Calculated properties

Q: What does DD-RSH-CAM with spin-orbit coupling give for 1T'''-molybdenum disulphide?
A: The calculated excess of the least direct gap over the band gap by DD-RSH-CAM is 0.03 eV.

Task: estimate the DD-RSH-CAM with spin-orbit coupling result for AlAcO3 in Pm-3m, No. 221.
Answer: calculated excess of the least direct gap over the band gap by DD-RSH-CAM 0.00 eV

Task: estimate the DD-RSH-CAM with spin-orbit coupling result for CdPbCs2Br3Cl3 in R3, No. 146.
Answer: calculated excess of the least direct gap over the band gap by DD-RSH-CAM 0.70 eV

Task: estimate the DD-RSH-CAM result for calcium titanate in R3c, No. 161.
Answer: calculated excess of the least direct gap over the band gap by DD-RSH-CAM 0.12 eV

Task: estimate the DD-RSH-CAM with spin-orbit coupling result for CaMgTe2O6 in P21/c, No. 14.
Answer: calculated excess of the least direct gap over the band gap by DD-RSH-CAM 0.12 eV

Task: estimate the DD-RSH-CAM with spin-orbit coupling result for AlGaSb2 in P-4m2, No. 115.
Answer: calculated excess of the least direct gap over the band gap by DD-RSH-CAM 0.05 eV

Task: estimate the DD-RSH-CAM with spin-orbit coupling result for AgYTe2 in P3m1, No. 156.
Answer: calculated excess of the least direct gap over the band gap by DD-RSH-CAM 0.81 eV

Task: estimate the DD-RSH-CAM with spin-orbit coupling result for AlGaCu2Se4 in I-4, No. 82.
Answer: calculated excess of the least direct gap over the band gap by DD-RSH-CAM 0.00 eV

Q: What does DD-RSH-CAM with spin-orbit coupling give for BeGeB2N4 in I-42m, No. 121?
A: The calculated excess of the least direct gap over the band gap by DD-RSH-CAM is 0.22 eV.

Task: estimate the DD-RSH-CAM with spin-orbit coupling result for gallium vanadate in C2221, No. 20.
Answer: calculated excess of the least direct gap over the band gap by DD-RSH-CAM 0.15 eV

Q: What does DD-RSH-CAM with spin-orbit coupling give for PdNiCa2O6 in C2/m, No. 12?
A: The calculated excess of the least direct gap over the band gap by DD-RSH-CAM is 0.28 eV.

Q: What does DD-RSH-CAM with spin-orbit coupling give for GaBe2CuSe4 in I-4, No. 82?
A: The calculated excess of the least direct gap over the band gap by DD-RSH-CAM is 0.00 eV.

Task: estimate the DD-RSH-CAM with spin-orbit coupling result for ZnMg2Li3As3 in I-4m2, No. 119.
Answer: calculated excess of the least direct gap over the band gap by DD-RSH-CAM 0.36 eV

Q: What does DD-RSH-CAM with spin-orbit coupling give for Ga6Mg5O14 in C2/m, No. 12?
A: The calculated excess of the least direct gap over the band gap by DD-RSH-CAM is 0.05 eV.

Task: estimate the DD-RSH-CAM with spin-orbit coupling result for Be5HgI12 in P1, No. 1.
Answer: calculated excess of the least direct gap over the band gap by DD-RSH-CAM 0.00 eV

Task: estimate the DD-RSH-CAM with spin-orbit coupling result for AlCd2KTe4 in I-42m, No. 121.
Answer: calculated excess of the least direct gap over the band gap by DD-RSH-CAM 0.00 eV